formula, system, method, remark, result
"layered hexagonal Al₀.₈₃Sc₀.₁₇N alloyed with La (8.33% of the cation sublattice), flat layers imposed", "fully relaxed Al₃₆Sc₈La₄N₄₈ supercell, one special quasi-random structure", r²SCAN+rVV10, not checked against measurements, lattice constant a 3.451 Å; c-axis lattice constant 4.347 Å
F on O's site in amorphous InGaZnO4 of low density (5.24 g/cm³), "at an O site originally bonded to Ga at 1.86 Å, Ga at 1.90 Å, Zn at 2.03 Å, Zn at 2.27 Å", HISS, a learned potential made the glass; not checked against measurements; one site in one model, "energy of the oxygen vacancy filling reaction with half a molecule of F₂ (defect charge 0 unfilled and +1 filled, Fermi level at the conduction band minimum, negative if favoured) -4.41 eV; energy of the oxygen vacancy filling reaction with half a molecule of F₂ (defect charge +2 unfilled and +1 filled, Fermi level at the conduction band minimum, negative if favoured) -4.46 eV"